| crystal | system | method | remark | ¹⁷O NMR quadrupolar coupling parameter C_Q [MHz] | quadrupolar asymmetry |
|---|---|---|---|---|---|
| low-density non-crystalline InGaZnO4 (mass density 4.75 g/cm³) | O atom (of a hydroxyl; neighbours Zn at 2.08 Å (which has 4 O), Zn at 2.13 Å (4 O), In at 2.17 Å (5 O); H at 0.971 Å; 0.97 Å from the defect) at interstitial H (charge -1; as a hydroxyl; nearest metals Zn at 2.5 Å, In at 2.6 Å, Zn at 2.6 Å, In at 3.0 Å and Zn at 3.0 Å) | HSE06 on r²SCAN geometries | such values missed their lab check; a learned potential made the glass; it may ionize in a larger cell; metals trap two of the electrons, and in HSE06 such forms are almost never as stable as charge +1 | -6.26 | 0.59 |